Calculated properties

Ba₂ZnCd₃Ge₄ (C222), at the lattice parameters of Ba₂MgCd₃Ge₄ by PBEsol (remark: without LO-TO splitting) → highest phonon wavenumber at q = 0 (without LO–TO splitting) 188 cm⁻¹
CsYS₂ (R3̄m) by DD-r²SCANH → calculated energy band gap 3.72 eV